Computed values

formula	symmetry	system	functional	remark	result	observed
ordered In0.6Al0.4P	Cm	-	SevenNet-l3i5 (machine-learned potential)	-	cell volume per atom 24 Å³/atom	-
Pt2Ag3	I4/mmm	-	DFT (PBEsol)	-	lowest optical-branch frequency at the BZ center (negative for an imaginary mode) 54.82 cm⁻¹	-
Pb2AuI7(100) surface	P-1	slab thickness = 8.6 Å	PBEsol+D3(BJ)	-	IP 5.7 eV	-
V3Cr2(001) surface	I4/mmm	slab thickness = 14.5 Å	r2SCAN meta-GGA	-	mean distance to the closest neighbouring atom 2.460 Å; separation of the film's two opposite outermost atomic planes 12.78 Å; minimum distance between any two atoms 2.407 Å	-
zinc silicate-V	-	Mn atom occupying a Si lattice site, 1 of 4 replaced	HSE06 hybrid DFT	doubtful	theoretical maximum gap around the Fermi energy 2.145 eV	undoped Zn2SiO4 (willemite, R-3): band gap = 5.4 eV
PbS2	Pa-3	-	SevenNet-0 (machine-learned potential)	-	cell volume per atom 28 Å³/atom	-
HfNbMn2(110) surface	Fm-3m	slab thickness = 8.7 Å	DFT (PBEsol)	-	net spin moment 0.5 μB/atom	-
YRh2NiB	P2/m	Cu atom occupying a Ni lattice site, 1 of 6 replaced	PET-OMat-S (machine-learned potential)	-	energy of substitution 0.5 eV	-
PtSnNb2S8	-	neutral Pt antisite on the Nb site (site 2 of 2) in a sheet, 36-atom simulation cell	r2SCAN meta-GGA	-	density of states N(E) averaged over approximately EF ± 0.4 eV 0.243 states/eV per atom	-
Y5Ir2(001) surface	C2/c	slab thickness = 10.6 Å	r²SCAN+SOC	-	density of states N(E) averaged over approximately EF ± 0.2 eV 0.954 states/eV per atom	-
Ca2Pt3AlGe4	P-4m2	neutral Pt vacancy (5-fold site), 30-atom simulation cell	DFT (PBEsol)	-	density of states N(E) averaged over approximately EF ± 0.4 eV 0.400 states/eV per atom	-
Sc4InGaN2(11-20) surface	P-6m2	slab thickness = 4.8 Å	DFT-LDA	-	density of states N(E) averaged over approximately EF ± 0.2 eV 0.871 states/eV per atom	-
BaFe2Se4	I4/m	(100) surface, 11.5 Å film	SevenNet-l3i5 (machine-learned potential)	-	surface energy per unit area 0.1 J m-2	-
Ir2CoPt(110) surface	P4mm	slab thickness = 7.6 Å	vdW-DF2	-	density of states N(E) averaged over approximately EF ± 0.2 eV 1.558 states/eV per atom; spin polarisation in the vicinity of the Fermi level -11.97 %; maximum local spin moment 1.468 Bohr magnetons	-
MnFe2Ni	I4/mmm	(100) surface, 6.9 Å film	HSE06 hybrid DFT	-	density of states N(E) averaged over approximately EF ± 0.2 eV 0.257 states/eV per atom; spin polarisation in the vicinity of the Fermi level -23.60 %; maximum local spin moment 4.085 Bohr magnetons	-
Ag2Cu2Al3	R3m	-	r2SCAN meta-GGA	-	density of states N(E) averaged over approximately EF ± 0.4 eV 0.259 states/eV per atom	-
chalcopyrite CdSnSb2	-	-	r2SCAN meta-GGA	-	theoretical band-gap energy 0.0 eV	-
IrGeSe	-	(001) surface slab, roughly 14 angstroms thick, using the ordered phase's crystallographic axes	rev-vdW-DF2	-	electron work function 4.9 eV	-
YFBr2	P6_3/mmc	atomically thin sheet, 1-layer-thick film	N12	-	E_vac − E_CBM 3.4 eV	-
Y2CuS2Te2O14	P-1	-	r2SCAN meta-GGA	doubtful	harmonic average of the effective mass of holes over crystal directions 7.717 mₑ	-
RbLiPbCl6	P312	(11-20) surface, 6.6 Å film	DFT-LDA	-	E_vac − E_CBM 5.7 eV	-
CaYIn6	P4/mmm	Sr substituting for Y, 1 in 4	HISS	-	density of states N(E) averaged over approximately EF ± 0.4 eV 0.392 states/eV per atom	-
Ca4Ag3Bi	R-3m	-	r2SCAN meta-GGA	-	lattice parameter a 5.205 Å; lattice constant c 27.38 Å; ρ 5.373 g/cm3; mean distance to the closest neighbouring atom 3.143 Å; average distance between Ag and its 8 nearest neighbours 3.232 Å	-
HfSnPtS6	-	Sb atom occupying a Pt lattice site in a sheet, 1 of 4 replaced	r2SCAN meta-GGA	-	electron work function 5.8 eV	-